First-principles data

Formula; Space group; Functional; Result
WGa2; R-3m; BEEF-vdW; cell volume per atom 17.2 Å^3/atom
Ba2Bi2O7; Imma; r2SCAN+D3(BJ); calculated bandgap 0.63 eV